Computed values

Compound & Case & Functional & Remark & Real wavenumber along the path with the sheet held still [cm-1] \\
\hline
one Ne atom on free-standing monolayer 1H-MoS2 with a vacancy of one Mo and all its six S neighbours & at the transition state for permeation & r²SCAN+rVV10 & within the noise & 58 \\